Simulation summary

| formula | case | functional | remark | result |
|---|---|---|---|---|
| H* on Ru(0001) with 2.9 pre-adsorbed PF<sub>3</sub>* per nm² | periodic surface cell of 1.02 square nanometres | rev-vdW-DF2 | this method missed its lab check on clean surfaces | formation energy relative to H<sub>2</sub>(g) -0.59 eV; change in E<sub>ads</sub> with respect to the pristine surface (positive = less strongly bound) 0.03 eV |
| OOH* on CO-precovered Ir(111), 7.8 CO nm⁻² | periodic surface cell of 1.03 square nanometres | RPBE//rev-vdW-DF2 | the same calculation in rev-vdW-DF2 missed its lab check on clean surfaces; the layer rearranges into a higher form than its reference, and a lower one may exist; an adsorbed state may be short-lived | formation energy ΔE<sub>f</sub> with respect to gaseous H<sub>2</sub>O and H<sub>2</sub> 4.50 eV; change in E<sub>ads</sub> with respect to the pristine surface (positive = less strongly bound) 0.71 eV |